Relaxed structures from a DFT study of Fe on B's site at the As core of the 30° Shockley partial in BAs (F-43m)

They can include metastable forms and reference structures, such as a clean host or a free molecule. Learned potentials proposed many of the starting structures, and made any amorphous part.

The defect in the dipole's cell (As288B287Fe, charge -3, net moment 2 μB), relaxed in r2SCAN:
576
Lattice="18.0959 -16.6167 0.8433 17.1672 16.6167 -0.6945 0 0 13.5337" pbc="T T T"
As 10.565 7.958 -0.267
B 12.535 8.643 -0.169
B 24.265 8.653 -0.217
B 14.578 3.102 -0.063
As 14.529 5.175 -0.117
As 20.403 5.182 -0.095
B 16.484 5.864 -0.094
B 22.341 5.883 -0.14
As 16.466 7.935 -0.105
As 22.325 7.946 -0.149
B 18.42 8.623 -0.1
As 12.55 10.722 -0.145
As 18.426 10.692 -0.074
B 14.524 11.4 -0.081
B 20.373 11.38 -0.095
As 18.513 2.414 -0.024
B 20.447 3.113 -0.05
As 20.395 13.447 -0.031
As 14.571 13.474 -0.01
B 16.541 14.167 0.019
As 10.866 -0.383 0.094
B 12.78 0.329 0.059
B 18.601 0.342 0.061
B 10.944 -2.458 0.216
B 22.657 -2.407 0.222
As 9.035 -3.204 0.328
As 24.713 -5.857 0.381
B 9.05 -5.252 0.367
As 26.689 -3.018 0.422
As 7.096 -5.915 0.49
B 26.685 -5.131 0.472
B 5.15 -2.464 0.639
B 28.708 -2.375 0.778
B 3.256 0.358 0.893
As 5.096 -0.389 0.977
As 34.756 -0.355 0.993
B 32.845 0.35 1.03
As 3.557 2.433 1.036
B 5.582 3.136 1.122
As 28.853 -0.296 1.16
As 5.598 5.195 1.19
B 29.117 3.184 1.298
As 29.144 5.233 1.322
B 7.591 5.853 1.322
B 25.256 5.919 1.439
As 25.244 7.969 1.443
B 9.571 8.662 1.391
As 9.63 2.366 1.479
As 27.183 2.522 1.486
As 11.564 5.168 1.492
As 23.326 5.199 1.538
As 13.519 7.943 1.54
As 7.89 -0.48 1.569
As 21.438 2.423 1.642
B 11.595 3.087 1.557
B 23.362 3.132 1.58
As 17.473 5.175 1.607
B 13.529 5.864 1.556
B 19.419 5.867 1.597
As 19.4 7.935 1.587
B 15.483 8.629 1.584
B 21.346 8.627 1.556
As 15.496 10.704 1.612
As 21.346 10.69 1.576
B 17.457 11.392 1.631
B 9.786 0.297 1.719
B 21.535 0.351 1.725
As 15.576 2.411 1.653
B 17.52 3.104 1.654
As 17.494 13.467 1.699
B 19.445 14.167 1.692
As 13.746 -0.357 1.775
As 19.604 -0.348 1.756
As 25.4 -0.294 1.751
B 15.678 0.339 1.754
As 15.793 -14.175 1.862
B 17.751 -13.478 1.858
As 17.804 -11.406 1.914
B 19.768 -10.716 1.936
B 15.872 -7.946 1.943
As 15.854 -5.877 1.925
B 17.801 -5.186 1.918
As 11.905 -3.132 1.917
As 17.755 -3.115 1.865
B 13.836 -2.43 1.864
B 19.7 -2.421 1.865
B 13.919 -10.699 1.958
As 13.924 -8.636 1.97
As 19.785 -8.641 1.954
B 21.75 -7.951 2
As 21.741 -5.873 1.975
B 11.947 -5.2 1.967
B 23.704 -5.174 2.037
As 23.67 -3.094 1.964
B 8.034 -2.487 2.014
B 25.621 -2.357 2.021
As 25.701 -8.665 2.143
B 10.026 -7.964 2.059
As 10.011 -5.908 2.053
As 27.68 -5.855 2.21
B 6.121 -5.241 2.213
B 27.168 0.57 2.173
As 6.122 -3.186 2.251
B 29.665 -5.193 2.379
As 29.706 -3.113 2.455
B 31.708 -2.442 2.534
As 2.325 -0.353 2.553
B 0.421 0.348 2.59
B 6.254 0.304 2.578
As 31.898 -0.356 2.708
B 30.024 0.347 2.782
As 6.533 2.376 2.819
As 30.083 2.45 2.93
B 28.172 5.93 3.03
B 8.567 3.016 3.095
B 26.211 3.29 3.136
As 8.576 5.127 3.059
As 26.211 5.294 3.127
As 10.555 7.947 3.119
B 10.553 5.849 3.151
B 22.346 5.879 3.242
As 22.326 7.942 3.233
B 12.528 8.636 3.218
B 24.271 8.635 3.166
As 12.544 10.721 3.242
As 12.611 2.398 3.29
As 24.329 2.461 3.275
B 14.568 3.098 3.319
B 20.452 3.109 3.332
As 14.525 5.172 3.266
As 20.406 5.179 3.287
B 16.481 5.864 3.289
As 16.467 7.936 3.279
B 18.422 8.627 3.284
As 18.431 10.699 3.309
B 14.519 11.398 3.307
B 20.384 11.392 3.289
As 20.416 13.466 3.349
B 12.712 0.325 3.435
B 18.614 0.342 3.438
B 24.364 0.37 3.388
As 18.517 2.414 3.356
As 14.562 13.474 3.382
B 16.533 14.166 3.411
As 18.7 -14.179 3.543
B 16.761 -2.423 3.541
As 10.762 -0.378 3.465
As 16.677 -0.351 3.453
As 22.481 -0.336 3.454
B 14.85 -13.467 3.58
B 20.682 -13.479 3.571
As 14.886 -11.399 3.63
As 20.739 -11.406 3.634
B 16.837 -10.71 3.615
As 16.849 -8.639 3.631
B 18.803 -7.949 3.64
As 18.789 -5.878 3.621
B 14.87 -5.188 3.613
B 20.743 -5.186 3.645
As 14.823 -3.118 3.561
As 20.698 -3.114 3.584
B 10.907 -2.446 3.6
B 22.644 -2.407 3.608
B 22.715 -10.712 3.703
As 11.004 -8.638 3.731
As 22.735 -8.637 3.715
B 12.948 -7.945 3.67
As 12.928 -5.882 3.652
As 8.983 -3.14 3.725
B 24.712 -7.953 3.801
As 24.716 -5.857 3.764
B 9.028 -5.212 3.755
As 26.703 -3.032 3.8
As 7.094 -5.923 3.874
B 26.69 -5.138 3.854
B 5.197 -2.462 4.009
B 27.228 0.566 3.997
B 28.734 -2.392 4.14
As 5.301 -0.377 4.228
B 3.376 0.337 4.231
As 34.725 -0.356 4.414
As 28.982 -0.319 4.421
As 3.555 2.424 4.411
B 32.81 0.349 4.452
B 5.559 3.106 4.497
B 29.136 3.191 4.644
As 5.598 5.184 4.561
As 27.215 2.515 4.715
As 29.15 5.236 4.688
B 7.586 5.847 4.708
As 25.244 7.966 4.845
B 9.567 8.659 4.777
As 9.618 2.344 4.872
B 11.588 3.075 4.941
As 11.559 5.158 4.877
As 23.323 5.199 4.929
B 13.526 5.859 4.939
B 25.255 5.919 4.851
As 13.517 7.938 4.923
B 21.345 8.624 4.938
As 25.525 -0.279 5.011
As 15.575 2.409 5.031
As 21.434 2.423 5.033
B 17.52 3.103 5.034
B 23.357 3.133 4.97
As 17.472 5.174 4.989
B 19.419 5.866 4.978
As 19.4 7.934 4.969
B 15.483 8.626 4.966
As 15.498 10.701 4.994
As 21.346 10.688 4.961
B 17.461 11.391 5.013
As 13.736 -0.36 5.139
B 15.673 0.337 5.122
B 21.519 0.35 5.13
As 17.504 13.466 5.079
B 19.462 14.162 5.072
As 17.755 -3.116 5.246
B 13.831 -2.432 5.24
B 19.698 -2.421 5.249
As 19.597 -0.349 5.152
B 9.776 0.291 5.16
As 15.785 -14.175 5.256
B 17.747 -13.476 5.251
As 17.801 -11.404 5.302
B 13.923 -10.696 5.335
B 19.765 -10.713 5.324
As 13.927 -8.635 5.349
As 19.785 -8.638 5.34
B 15.873 -7.946 5.324
As 15.855 -5.878 5.305
B 11.946 -5.201 5.346
B 17.801 -5.187 5.3
As 11.898 -3.132 5.291
As 23.682 -3.082 5.342
B 10.026 -7.967 5.438
B 21.749 -7.944 5.387
As 10.01 -5.911 5.426
As 21.744 -5.867 5.361
B 23.71 -5.167 5.418
B 25.646 -2.344 5.385
As 25.698 -8.669 5.528
B 8.045 -2.525 5.488
As 27.675 -5.856 5.597
B 6.121 -5.248 5.598
As 6.128 -3.196 5.647
B 29.657 -5.189 5.768
As 29.691 -3.104 5.851
B 31.686 -2.435 5.926
As 8.069 -0.539 5.904
As 2.4 -0.359 5.908
B 0.484 0.345 5.948
B 6.248 0.316 5.916
As 31.793 -0.342 6.125
B 29.848 0.383 6.206
As 6.53 2.376 6.197
As 30.032 2.465 6.32
As 8.576 5.123 6.447
B 28.182 5.903 6.405
B 8.57 3.012 6.482
B 26.271 3.117 6.508
As 26.247 5.199 6.502
B 10.553 5.844 6.535
As 10.555 7.943 6.502
B 24.265 8.64 6.547
As 14.528 5.172 6.649
B 22.34 5.878 6.625
As 22.323 7.94 6.617
B 12.529 8.632 6.599
As 12.546 10.716 6.622
B 24.513 0.382 6.737
As 12.625 2.392 6.674
As 18.514 2.413 6.738
As 24.35 2.442 6.651
B 14.576 3.099 6.701
B 20.447 3.111 6.715
As 20.402 5.179 6.67
B 16.484 5.864 6.672
As 16.467 7.936 6.662
B 18.422 8.625 6.667
As 18.43 10.697 6.694
B 14.522 11.396 6.686
B 20.383 11.385 6.675
As 20.414 13.458 6.737
As 16.68 -0.353 6.826
As 22.561 -0.337 6.815
B 12.779 0.32 6.832
B 18.604 0.341 6.816
As 14.57 13.472 6.757
B 16.542 14.166 6.786
As 18.714 -14.18 6.924
As 14.827 -3.123 6.936
B 16.763 -2.425 6.919
As 10.85 -0.382 6.872
B 14.827 -13.472 6.969
B 20.691 -13.486 6.956
As 14.876 -11.4 7.015
As 20.742 -11.412 7.016
B 16.832 -10.711 7.001
As 16.846 -8.639 7.016
B 12.949 -7.956 7.049
B 18.802 -7.948 7.025
As 12.932 -5.892 7.028
As 18.79 -5.875 7.004
B 14.872 -5.193 6.992
B 20.745 -5.181 7.029
As 20.703 -3.108 6.965
B 10.927 -2.463 6.992
B 22.657 -2.407 6.988
B 22.72 -10.73 7.085
As 11.007 -8.662 7.105
As 22.737 -8.645 7.096
As 24.712 -5.857 7.149
As 9.026 -3.236 7.129
B 24.711 -7.955 7.185
B 9.054 -5.276 7.155
B 26.684 -5.132 7.24
As 26.687 -3.019 7.19
As 7.098 -5.934 7.257
B 5.195 -2.475 7.385
B 28.706 -2.375 7.545
As 5.271 -0.38 7.574
B 3.365 0.333 7.631
As 34.763 -0.356 7.762
B 32.849 0.351 7.799
As 3.559 2.42 7.803
As 28.849 -0.295 7.928
B 5.568 3.094 7.893
As 5.602 5.176 7.949
B 29.116 3.185 8.063
As 29.143 5.233 8.085
B 7.588 5.844 8.095
B 25.256 5.911 8.205
As 25.247 7.957 8.207
B 9.568 8.658 8.158
As 9.636 2.34 8.262
As 27.182 2.523 8.253
B 11.604 3.074 8.323
B 23.361 3.129 8.347
As 11.563 5.157 8.26
As 23.325 5.195 8.304
B 13.529 5.86 8.322
As 13.518 7.94 8.306
B 15.483 8.628 8.35
B 21.345 8.619 8.322
As 21.345 10.679 8.346
As 15.587 2.41 8.414
As 21.437 2.422 8.408
B 17.526 3.105 8.418
As 17.475 5.174 8.372
B 19.42 5.865 8.363
As 19.4 7.932 8.354
As 15.496 10.703 8.378
B 17.458 11.392 8.397
As 13.806 -0.362 8.514
As 19.603 -0.349 8.519
As 25.397 -0.294 8.518
B 15.716 0.338 8.503
B 21.534 0.35 8.49
As 17.499 13.467 8.463
B 19.456 14.16 8.457
As 15.794 -14.175 8.631
B 17.755 -13.478 8.63
As 17.756 -3.115 8.628
B 13.856 -2.437 8.621
B 19.699 -2.42 8.63
B 9.872 0.286 8.572
As 17.804 -11.406 8.683
B 13.919 -10.699 8.724
B 19.769 -10.719 8.708
As 13.924 -8.637 8.734
As 19.785 -8.642 8.723
B 15.871 -7.946 8.709
As 15.854 -5.878 8.689
As 21.74 -5.872 8.743
B 11.96 -5.22 8.727
B 17.801 -5.185 8.683
As 11.93 -3.151 8.669
As 23.668 -3.093 8.731
B 10.041 -8.004 8.815
B 21.749 -7.95 8.768
As 10.037 -5.969 8.804
B 23.702 -5.173 8.804
B 25.619 -2.357 8.788
As 25.698 -8.67 8.911
B 8.072 -2.613 8.861
B 27.166 0.57 8.942
As 27.679 -5.858 8.976
B 6.124 -5.268 8.975
As 6.128 -3.224 9.023
B 29.664 -5.195 9.145
As 8.095 -0.594 9.127
As 29.705 -3.114 9.221
B 31.707 -2.442 9.3
As 2.392 -0.364 9.307
B 0.467 0.342 9.336
B 6.255 0.283 9.275
As 31.897 -0.356 9.473
B 30.023 0.348 9.548
As 6.546 2.354 9.599
As 30.082 2.452 9.697
As 8.58 5.122 9.831
B 28.174 5.921 9.799
B 8.585 3.009 9.87
B 26.209 3.288 9.904
As 26.211 5.292 9.896
B 10.557 5.847 9.917
As 10.556 7.946 9.885
B 24.272 8.621 9.933
As 24.327 2.46 10.043
As 14.534 5.177 10.032
B 22.346 5.874 10.009
As 16.468 7.936 10.045
As 22.326 7.935 10.001
B 12.529 8.635 9.984
B 18.421 8.624 10.05
As 12.544 10.721 10.008
As 12.645 2.4 10.055
As 18.519 2.413 10.123
B 14.588 3.106 10.083
B 20.453 3.108 10.099
As 20.406 5.177 10.054
B 16.487 5.866 10.055
As 18.428 10.693 10.076
B 14.52 11.398 10.073
B 20.377 11.38 10.056
As 20.411 13.446 10.114
As 14.564 13.474 10.146
As 10.989 -0.384 10.222
As 16.691 -0.352 10.22
As 22.478 -0.336 10.222
B 12.863 0.331 10.182
B 18.621 0.342 10.206
B 24.361 0.369 10.156
B 16.536 14.165 10.174
As 18.714 -14.183 10.311
B 14.85 -13.466 10.348
As 14.834 -3.121 10.326
B 16.769 -2.424 10.307
B 20.699 -13.494 10.352
As 14.885 -11.397 10.397
As 20.745 -11.417 10.403
B 16.836 -10.709 10.383
As 16.847 -8.638 10.399
B 12.952 -7.952 10.437
B 18.802 -7.949 10.407
As 12.937 -5.89 10.419
As 18.788 -5.877 10.388
B 14.876 -5.191 10.38
B 20.742 -5.185 10.412
As 20.696 -3.113 10.351
B 10.964 -2.479 10.36
B 22.642 -2.407 10.375
B 22.722 -10.728 10.471
As 11.011 -8.653 10.5
As 22.738 -8.646 10.477
As 24.715 -5.858 10.53
B 9.075 -5.336 10.511
As 9.076 -3.321 10.479
B 24.711 -7.954 10.568
As 7.103 -5.944 10.64
B 26.69 -5.138 10.62
As 26.702 -3.032 10.566
B 5.18 -2.495 10.734
B 27.226 0.566 10.765
B 28.734 -2.392 10.906
As 5.318 -0.432 10.987
B 3.407 0.318 11.012
As 34.743 -0.357 11.165
As 28.982 -0.318 11.187
B 32.823 0.349 11.207
As 3.587 2.408 11.193
B 5.596 3.088 11.303
As 5.608 5.17 11.33
B 29.135 3.192 11.414
As 27.214 2.515 11.483
As 29.15 5.237 11.461
B 7.592 5.852 11.477
B 9.569 8.663 11.543
As 8.273 -0.604 11.646
As 9.661 2.349 11.646
As 11.573 5.17 11.642
B 25.254 5.918 11.621
As 25.245 7.964 11.617
B 11.614 3.09 11.702
B 23.356 3.132 11.739
As 23.323 5.198 11.698
B 13.535 5.866 11.703
B 19.421 5.867 11.746
As 13.522 7.943 11.689
As 19.401 7.935 11.736
B 15.486 8.628 11.733
B 21.348 8.628 11.705
As 21.351 10.692 11.727
As 25.523 -0.279 11.778
As 15.584 2.412 11.802
As 21.433 2.423 11.802
B 17.526 3.105 11.803
As 17.475 5.176 11.756
As 15.498 10.702 11.76
B 17.459 11.39 11.779
As 17.502 13.464 11.844
B 19.456 14.158 11.837
As 13.784 -0.359 11.92
As 19.595 -0.349 11.925
B 10.029 0.291 11.864
B 15.704 0.339 11.901
B 21.517 0.35 11.901
As 15.788 -14.176 12.02
B 17.751 -13.479 12.016
As 17.755 -3.115 12.017
B 13.853 -2.434 12.011
B 19.697 -2.421 12.019
As 17.803 -11.406 12.067
B 13.923 -10.696 12.104
B 19.768 -10.716 12.09
As 13.926 -8.635 12.12
As 19.785 -8.64 12.105
B 15.872 -7.945 12.093
As 15.855 -5.877 12.076
As 21.744 -5.87 12.125
B 11.958 -5.214 12.117
B 17.801 -5.186 12.069
As 11.927 -3.145 12.064
As 23.682 -3.082 12.109
B 8.129 -2.593 12.145
B 10.036 -7.99 12.216
B 21.751 -7.949 12.151
As 10.03 -5.948 12.206
B 23.71 -5.167 12.184
B 25.645 -2.344 12.152
As 25.7 -8.667 12.292
As 27.677 -5.854 12.362
B 6.13 -5.233 12.361
As 6.143 -3.168 12.393
B 29.659 -5.187 12.534
As 29.693 -3.102 12.616
B 31.689 -2.434 12.691
As 2.39 -0.363 12.674
B 0.479 0.342 12.706
As 31.8 -0.342 12.885
Fe 6.641 0.052 12.95
B 29.853 0.382 12.969
As 6.598 2.403 13.025
As 30.033 2.464 13.086
B 8.597 3.066 13.248
As 8.604 5.151 13.207
B 28.181 5.907 13.183
B 26.271 3.118 13.277
As 26.246 5.201 13.273
B 10.568 5.871 13.299
As 12.627 2.402 13.443
As 24.35 2.442 13.419
B 24.513 0.382 13.505
As 16.674 -0.352 13.613
As 22.561 -0.337 13.584
As 18.717 -14.183 13.688
B 14.827 -13.473 13.734
B 20.695 -13.488 13.721
As 14.826 -3.12 13.715
As 20.704 -3.109 13.733
B 16.762 -2.424 13.694
As 14.877 -11.401 13.782
As 20.745 -11.413 13.78
B 16.832 -10.712 13.766
B 22.723 -10.73 13.849
As 16.846 -8.639 13.783
B 12.948 -7.953 13.823
B 18.803 -7.949 13.79
As 12.93 -5.889 13.807
As 18.79 -5.875 13.771
B 14.871 -5.19 13.766
B 20.746 -5.183 13.795
As 11.006 -8.656 13.889
As 22.739 -8.647 13.859
B 24.712 -7.954 13.95
